Computed values

Q: What does PBEsol give for a single Cu adatom on the Mo(110) surface whose outermost layer is one-quarter Mn (remark: the added element's arrangement is assumed)?
A: The adatom–Mn bond length (shortest) at the most stable site is 2.37 Å, the elevation above the unadsorbed surface's outermost atom at the energetically lowest site is 1.72 Å, the Bader partial charge at the energetically preferred site is -0.27 e and the size of the adatom's Hirshfeld spin moment at its lowest-energy binding site is 0.05 Bohr magnetons.